Calculated properties

* rhombohedral La2ZnVO6 [R-3], (11-20)-oriented surface, 8.4 Å thin film: r2SCAN+D3(BJ) E_vac − E_VBM 4.22 eV
* tetragonal bismuth niobate [I4_1/a], (001)-oriented surface, 8.4 Å thin film: r2SCAN+rVV10 E_vac − E_VBM 7.20 eV
* trigonal Ca2CdO3 [P-3m1], (10-10)-oriented surface, 5.9 Å thin film: HSEsol E_vac − E_VBM 5.57 eV
* monoclinic Hf2TiS5Se [Cm], freestanding sheet, 2L: SCAN+rVV10 E_vac − E_VBM 6.27 eV
* monoclinic ThZrTiO6 [Cm], (010)-oriented surface, 5.8 Å thin film: HSE06 hybrid DFT E_vac − E_VBM 7.04 eV
* orthorhombic MgH2OCl2 [Pnma], (001)-oriented surface, 16.9 Å thin film: r2SCAN meta-GGA E_vac − E_VBM 5.96 eV
* Bi2SSe2 [Pnma], (001) surface, 17.3 Å film: r2SCAN+rVV10 E_vac − E_VBM 5.51 eV
* monoclinic Hf3Ti2S4Se6 [Cm], freestanding sheet, 2L: r2SCAN meta-GGA E_vac − E_VBM 5.81 eV
* InGa4AlSb6 [Cm], (010) surface, 19.6 Å film: r2SCAN meta-GGA E_vac − E_VBM 4.75 eV
* monoclinic HfTiSSe3 [Pm], freestanding sheet, 3L: HISS+SOC (remark: doubtful: this k-mesh is coarse for a metal) E_vac − E_VBM 6.03 eV
* tetragonal magnesium telluride [P4_2/mnm], (100)-oriented surface, 11.6 Å thin film: HSE06 hybrid DFT E_vac − E_VBM 6.68 eV
* triclinic InAlSe2 [P-1], (010)-oriented surface, 15.1 Å thin film: DFT-LDA E_vac − E_VBM 5.17 eV
* monoclinic scandium aluminate [P2_1/m], (010)-oriented surface, 8.1 Å thin film: HSE06 hybrid DFT E_vac − E_VBM 6.34 eV
* zircon scandium vanadate, (110)-oriented surface, 12.0 Å thin film: BLYP E_vac − E_VBM 7.34 eV
* Ga2BAs3 [I-4m2], (100) surface, 3.8 Å film: DFT-LDA E_vac − E_VBM 5.07 eV
* tetragonal Na2MgSnSe4 [I-4], (100)-oriented surface, 17.2 Å thin film: DFT (PBEsol) E_vac − E_VBM 5.89 eV
* orthorhombic perovskite zinc metagermanate, (001)-oriented surface, 7.5 Å thin film: DFT-LDA E_vac − E_VBM 7.14 eV
* PtSiS, (100) slab, around 9 Å in thickness: DFT (PBEsol) E_vac − E_VBM 4.94 eV
* monoclinic CaMnCl4 [P2/m], freestanding sheet, 1 layer thick: r2SCAN+rVV10 E_vac − E_VBM 7.02 eV
* AcFBrI, S incorporated on the F sublattice in a sheet, 1 out of 9: r2SCAN+rVV10 (remark: doubtful) E_vac − E_VBM 6.73 eV
* rhombohedral platinum disulfide [R-3m], freestanding sheet, 3L: r2SCAN+D3(BJ) E_vac − E_VBM 5.97 eV
* VCoAs, (110) slab, thickness t ≈ 8 Å (ordered-cell indices): r2SCAN meta-GGA (remark: doubtful) E_vac − E_VBM 4.73 eV
* Mg2SSe [I-42d], (110) surface, 12.3 Å film: HSE06 hybrid DFT E_vac − E_VBM 6.88 eV
* beta-Na2ThF6, (10-10)-oriented surface, 10.4 Å thin film: HSE06 hybrid DFT E_vac − E_VBM 9.45 eV